Simulation summary

compound  case  theory  remark  result
H/O/TiN(111) with a full O layer on the next-layer N sites and an H:O ratio of 1:3, H sitting on O  reaction Ru(cymene)(chd) → Ru(cymene)* + chd (with further changes of bonds; Ru(cymene)(chd) = (1,3-cyclohexadiene)(p-cymene)ruthenium), 0.93 nm² surface unit cell  r2SCAN+rVV10  not checked against measurements  energy of the separated products relative to the separated reactants, with surface annealing 0.55 eV
amorphous HfO₂ with 6.7×10¹⁴ OH/cm²  (cyclopentadienyl)tris(dimethylamido)hafnium adsorbed on a full inhibitor layer of 1,2,4-triazole (bound by triazole + OH* → C2H2N3* + H2O; 4.2 per nm²), 10 Pa gas pressure, 1.19 nm² cell  transition-state theory on optB88-vdW//r2SCAN+rVV10  not checked against measurements; one patch of a glass that a learned potential made; with estimated vibrations  log10(equilibrium coverage) of the molecularly adsorbed species at 250 °C, as a fraction of sites and with reactions neglected -9.4
bare W(110)  H2 adsorbed on a full inhibitor layer of 1,3-dimethylimidazol-2-ylidene (bound by IMe → C5H7N2* + ½ H2; 3.4 per nm²), 1.48 nm² cell, gas at 10 Pa  transition-state theory on r2SCAN+rVV10  this method missed its lab check on layers' densities and losses  log10(equilibrium coverage) of the molecularly adsorbed species at 250 °C, as a fraction of sites and with reactions neglected -7.4
amorphous SiO₂ with 4.1×10¹⁴ OH/cm²  dicarbonyl(cyclopentadienyl)(ethyl)ruthenium adsorbed on a full inhibitor layer of acetic acid (bound by AcOH + OH* → C2H3O2* + H2O; 3.4 per nm²), 1.45 nm² surface unit cell  optB88-vdW//r2SCAN+rVV10  not checked against measurements; one patch of a glass that a learned potential made; the slab has a lower form  adsorption energy for molecular (undissociated) adsorption, negative if favorable -0.95 eV
clean Cu(111) surface  reaction Ru(EtCp)2 → C14H17Ru* + H* (by C-H scission; Ru(EtCp)2 = bis(ethylcyclopentadienyl)ruthenium) at a full inhibitor layer of 1,3-diisopropylimidazol-2-ylidene (bound by IiPr → IiPr*; 1.3 per nm²), 10 Pa gas pressure, 1.48 nm² cell  transition-state theory on r2SCAN+rVV10  not checked against measurements; with estimated vibrations  Arrhenius parameter Ea for the rate constant from the adsorbed state at 250 °C 1.94 eV; log₁₀ of the Arrhenius prefactor for the surface reaction starting from the adsorbed state, in s⁻¹, at 250 °C 13.9; lg(k/s⁻¹) for the reaction starting from the adsorbed state, 250 °C -4.9; log10 of the rate constant of the reverse reaction in s⁻¹ at 250 °C 6.3; base-10 logarithm of the reactive sticking coefficient, 250 °C -16.4
clean Ru(0001) surface  tris(dimethylamino)silane adsorbed on a full inhibitor layer of butanethiol (bound by BuSH → C4H9S* + ½ H2; 5.7 per nm²), less one molecule per cell,, 1.57 nm² surface unit cell  transition-state theory on optB88-vdW//r2SCAN+rVV10  not checked against measurements; with estimated vibrations  common logarithm of k_des in s⁻¹ for the molecularly adsorbed species leaving intact at 150 °C 9.9; common logarithm of k_des in s⁻¹ for the molecularly adsorbed species leaving intact at 250 °C 11.5; common logarithm of k_des in s⁻¹ for the molecularly adsorbed species leaving intact at 350 °C 12.6
amorphous Al₂O₃ with 7.2×10¹⁴ OH/cm²  bis(acetylacetonato)dioxomolybdenum adsorbed on a full inhibitor layer of acetic acid (bound by AcOH + OH* → C2H3O2* + H2O; 5.4 per nm²), less one molecule per cell,, 1.11 nm² surface unit cell  r2SCAN+rVV10  one patch of a glass that a learned potential made; the reference layer relaxed to a lower form; the slab has a lower form  closest O···Al contact, O of the molecule to Al of the surface 2.73 angstrom; height of the precursor Mo atom above the topmost heavy atom of the undisturbed layer -1.6 angstrom; Bader charge of the adsorbate -0.01 e